Calculated properties

Crystal	System	Theory	Remark	ICOHP_avg,before of retained W–W back bonds for surface W that ends up bonded to 1 added F [eV]	⟨ICOHP⟩ of intact W–W backbonds, after modification, surface W with 1 added F [eV]
W(100) slab, initially bare, with F surface coverage of 1.3 atoms per square nanometre	periodic surface cell, 0.80 nm² in area	r2SCAN+rVV10	from a provisional projection; r2SCAN+rVV10's magnetism here may be an artefact	-2.53	-2.34